Calculated properties

r²SCAN+rVV10 gives MnLa₄Se₇ (Cm, No. 8) an elastic constant (C46) of 2.4 GPa.
r²SCAN+rVV10 predicts that C₁₄H₁₀CdN₆S₂ (P1̄, No. 2) has an elastic constant (C45) of -4.3 GPa, an elastic constant (C46) of -0.9 GPa and an elastic constant (C56) of 0.8 GPa.
r²SCAN+U predicts that FeY₂O₅ (Pnma, No. 62) has an elastic constant (C44) of 83.0 GPa, an elastic constant (C55) of 57.0 GPa and an elastic constant (C66) of 65.2 GPa.
r2SCAN predicts that GaIr₃Sc₂ (P3̄m1, No. 164) has an elastic constant (C11) of 334 GPa, an elastic constant (C12) of 133 GPa, an elastic constant (C13) of 130 GPa, an elastic constant (C33) of 342 GPa, an elastic constant (C44) of 93.8 GPa and an elastic constant (C14) of 7.8 GPa.
r2SCAN gives laffittite (HgAgAsS₃) an elastic constant (C44) of 15.6 GPa, an elastic constant (C55) of 13.6 GPa, an elastic constant (C66) of 19.5 GPa, an elastic constant (C15) of 5.1 GPa, an elastic constant (C25) of -6.7 GPa and an elastic constant (C35) of -6.6 GPa.
r2SCAN gives Zr₈C₃N₂ (C2/m, No. 12) an elastic constant (C11) of 332 GPa, an elastic constant (C12) of 85.4 GPa, an elastic constant (C13) of 80.5 GPa, an elastic constant (C22) of 327 GPa, an elastic constant (C23) of 79.7 GPa and an elastic constant (C33) of 302 GPa.
r2SCAN predicts that Sc3PdCu2Al3 (P-62m) has an elastic constant (C11) of 177 GPa, an elastic constant (C12) of 57.7 GPa, an elastic constant (C13) of 100 GPa, an elastic constant (C33) of 114 GPa and an elastic constant (C44) of 84.4 GPa.
r²SCAN+rVV10 predicts that C₈H₇N₃O₄ (P1̄, No. 2) has an elastic constant (C24) of -9.2 GPa, an elastic constant (C25) of 3.4 GPa, an elastic constant (C26) of -8.2 GPa, an elastic constant (C34) of -16.2 GPa, an elastic constant (C35) of -13.4 GPa and an elastic constant (C36) of 2.6 GPa.
r2SCAN gives RuMgLa (C2/m, No. 12) an elastic constant (C46) of -6.5 GPa.
r2SCAN predicts that InZnBiS₄ (Imma, No. 74) has an elastic constant (C11) of 107 GPa, an elastic constant (C12) of 43.2 GPa, an elastic constant (C13) of 53.7 GPa, an elastic constant (C22) of 117 GPa, an elastic constant (C23) of 59.3 GPa and an elastic constant (C33) of 97.9 GPa.
r2SCAN gives Sc₅CS₄ (I4/m, No. 87) an elastic constant (C16) of 10.9 GPa.
r²SCAN+U gives V₃NiZn₂O₈ (C2, No. 5) an elastic constant (C11) of 279 GPa, an elastic constant (C12) of 135 GPa, an elastic constant (C13) of 127 GPa, an elastic constant (C22) of 281 GPa, an elastic constant (C23) of 141 GPa and an elastic constant (C33) of 303 GPa.
r2SCAN predicts that ordered Ba₁.₅Sr₃.₅Ga₂ (C2/m, No. 12) has an elastic constant (C46) of 0.5 GPa.
r²SCAN+rVV10 gives FeK₃S₃ (P2₁/c, No. 14) an elastic constant (C11) of 43.3 GPa, an elastic constant (C12) of 14.0 GPa, an elastic constant (C13) of 20.7 GPa, an elastic constant (C22) of 32.9 GPa, an elastic constant (C23) of 13.1 GPa and an elastic constant (C33) of 45.0 GPa.
r²SCAN+rVV10 gives SnHPO3 (Cc) an elastic constant (C44) of 20.2 GPa, an elastic constant (C55) of 22.7 GPa, an elastic constant (C66) of 22.8 GPa, an elastic constant (C15) of -19.4 GPa, an elastic constant (C25) of -5.0 GPa and an elastic constant (C35) of -14.2 GPa.
r2SCAN predicts that Ni₉Ti₂Zr (R3̄m, No. 166) has an elastic constant (C11) of 342 GPa, an elastic constant (C12) of 140 GPa, an elastic constant (C13) of 124 GPa, an elastic constant (C33) of 375 GPa, an elastic constant (C44) of 79.0 GPa and an elastic constant (C14) of -5.5 GPa.